Simulation summary

cubic Cd2Ge (space group Fm-3m) by LDA -> lowest optical phonon at the zone centre (negative if imaginary) 99.67 cm⁻¹
hexagonal LaMn2Ag3 (space group P6/mmm) by PBEsol -> density of states within about 0.2 eV of the Fermi level 0.833 states/eV per atom, spin polarisation near the Fermi level -42.85 %, largest spin moment on one atom 3.560 μB